Formula	System	Method	Remark	²H quadrupolar coupling constant (C_Q) [MHz]	Quadrupolar asymmetry parameter η_Q
InGaZnO₄ in the amorphous state	H atom (neighbours Zn at 1.63 Å (which has 3 O), Ga at 1.90 Å (4 O); nearest O at 2.46 and 2.55 Å) at interstitial H (charge -1; as H on metal; nearest metals Zn at 1.6 Å, Ga at 1.9 Å, Zn at 2.7 Å, Zn at 3.0 Å and Zn at 3.6 Å)	LAK on r²SCAN geometries	such values missed their lab check, which had only other elements; a learned potential made the glass; usually not the lowest form at this charge	0.060	0.42